PdAuSn8 (space group C222)
functional: PET-OMAD-S (machine-learned potential)
bulk modulus: 61 GPa

Si3C (space group R3m)
functional: PBEsol
volume per atom: 14 A^3/atom

Ge3Si7 (space group Imm2)
functional: GFN1-xTB (tight binding)
theoretical widest DOS gap near the Fermi level EF: 0.331 eV
theoretical energy separation between the highest filled and lowest empty states: 0.331 eV
observed: Si0.7Ge0.3 (alloy, amorphous): optical gap 1.55 eV (film, hydrogenated (a-Si1-xGex:H), glow discharge)

(11-20)-oriented hexagonal NiTe surface, 6.0 Å film
functional: PBEsol
mean nearest-neighbour (NN) spacing: 2.504 Å
geometric slab thickness excluding atomic radii: 4.035 Å
shortest interatomic distance d_min: 2.477 Å

(110)-oriented zincblende FeN surface (space group F-43m), 10.5 Å film
functional: r²SCAN
remark: doubtful
WF: 5.1 eV

Al3CuHf2 (space group Cm), V_Hf⁰ (site 2 of 2), 36-atom cell
functional: PBE
electronic DOS in a window of about ±0.4 eV centered on the Fermi energy: 0.399 states/eV per atom

Ga2InSc2N5 (space group R3m), Cd_Ga (site 2 of 2), 1 in 8
functional: r²SCAN
a-axis length: 3.175 Å
lattice constant c: 38.11 Å
average of the 6 shortest interatomic distances from the doping site: 2.306 Å
lattice volume change on a per-atom basis: 1.875 %

HfZrGeSiO8 (space group I-4)
functional: PBEsol
volume per atom: 10 A^3/atom

FeB, (010) slab, about 7 Å thick, with Co for the outermost Fe
functional: WC
magnetic moment: 0.4 μ_B/atom

L11 NiCu (space group R-3m), (11-20) surface, 6.2 Å film
functional: PBEsol
electronic DOS in a window of about ±0.2 eV centered on the Fermi energy: 1.032 states/eV per atom

Eu2STe (space group P4/mmm), (110) surface, 6.2 Å film
functional: LDA
electronic DOS in a window of about ±0.2 eV centered on the Fermi energy: 0.530 states/eV per atom
spin polarisation near the Fermi level: 89.50 %
maximum local spin moment: 6.855 Bohr magnetons

(010)-oriented Cs3OCl surface (space group Pnma), 6.7 Å film
functional: LDA
E_vac − E_CBM: 0.4 eV

LiCu2Ni (space group P4/mmm)
functional: PBE
electronic DOS in a window of about ±0.4 eV centered on the Fermi energy: 0.462 states/eV per atom

SnZnS3 (space group R3c), V_Zn⁰, 30-atom cell
functional: PBE
remark: doubtful
total spin moment ms of the cell: 1.923 Bohr magnetons
maximum local spin moment: 0.169 Bohr magnetons

B2 RuTi (space group Pm-3m), (110) surface, 8.7 Å film
functional: revPBE
electronic DOS in a window of about ±0.2 eV centered on the Fermi energy: 0.735 states/eV per atom

BN (space group Fmm2), isolated sheet, 1 layer
functional: non-SCC DFTB+LJ (tight binding)
remark: doubtful: it includes the strain energy of another functional's geometry
cleavage energy: 0.5 J/m^2

(010)-oriented Pt2CoRh surface (space group C2/m), 6.7 Å film
functional: PBEsol
E_surf: 2.4 J/m^2

Cs2ClBr (space group R-3m)
functional: PET-OMAD-S (machine-learned potential)
elastic constant C44: 9.94 GPa

(11-20)-oriented GaInN2 surface (space group R-3m), 4.7 Å film
functional: PBE
WF: 4.7 eV

VTiSi4 (space group Amm2)
functional: PBEsol
E_form: -0.5 eV atom⁻¹

MoSiC2 (space group P3m1), P_C (site 4 of 6), 1 in 24
functional: PBEsol
electronic DOS in a window of about ±0.4 eV centered on the Fermi energy: 0.457 states/eV per atom

NbS2 (space group R-3m), isolated sheet, 4 layers
functional: LDA
cleavage energy: 0.3 J/m^2

(100)-oriented D022-Ga3Ti surface, 5.6 Å film
functional: LDA
remark: doubtful: it includes the strain energy of another functional's geometry
E_surf: 1.8 J/m^2

Sn2GeSe6 (space group P-31m)
functional: PBE+D3(BJ)
elastic constant C33: 32.08 GPa
elastic constant C44: 9.35 GPa